First-principles data

Task: estimate the PET-OMat-S (machine-learned potential) result for hexagonal Fe6YSi6 [No. 191].
Answer: formation energy -0.47 eV/atom

Q: What does DFT-r2SCAN give for a copper-for-manganese substitution in orthorhombic MnLiPO4 [No. 63] (substituted fraction x = 1/4) (remark: not the ground state; doubtful: the moment doesn't fit the electron count, so bands are partly filled on this k-mesh)?
A: The net spin moment of the cell is 15.24 μB and the largest spin moment on one atom is 4.480 μB.

Task: estimate the DFT-r2SCAN result for a neutral Si-on-Cu antisite (site 1 of 3) in Sr2NiCu3Si2 [P3m1] (32-atom cell).
Answer: density of states within about 0.4 eV of the Fermi level 0.384 states/eV per atom

Task: estimate the DFT (LDA) result for a ruthenium-for-silicon substitution in ilmenite-type MgSiO3 (substituted fraction x = 1/14).
Answer: net spin moment of the cell 1.999 μB and largest spin moment on one atom 1.407 μB